Calculated properties

LAK on r2SCAN geometries predicts that an O atom (bonded to 2 In and 2 Zn at 1.96 to 2.32 Å) in InGaZnO4 in a low-density amorphous state at 4.75 g/cm³ (quenched sample no. 4, free of defects) (remark: such values missed their lab check; a learned potential made the glass) has a C_Q (e²qQ/h) of ¹⁷O of -2.67 MHz.